Calculated properties

| crystal | method | remark | log10 of the rate constant in cm³ molecule⁻¹ s⁻¹ (100 °C, high-pressure limit) | log10 of the rate constant in cm³ molecule⁻¹ s⁻¹ (200 °C, high-pressure limit) | log10 of the rate constant in cm³ molecule⁻¹ s⁻¹ (300 °C, high-pressure limit) | log10 of the rate constant in cm³ molecule⁻¹ s⁻¹ (400 °C, high-pressure limit) |
|---|---|---|---|---|---|---|
| gas-phase ligand exchange Ta(N(CH3)2)5 + AlH(CH3)2 → TaH(N(CH3)2)4 + Al(N(CH3)2)(CH3)2 | transition-state theory with Eckart tunneling on ωB97M-V//ωB97X-D3(BJ) | not checked against measurements; in ωB97M-V at 300 °C it's limited by collisions, so only an upper bound; overstated, as the saddle lies below the reactants | -9.5 | -9.5 | -9.4 | -9.4 |